Computed values

Formula & Symmetry & Functional & Remark & Mixing energy relative to Cd5SSe4 and Cd5STe4 in the I4/m structure [meV/atom] \\
\hline
Cd5STe2Se2 & C2/m & GGA-PBEsol & doubtful: the cell and its end members may not have kept one structure & 12.78 \\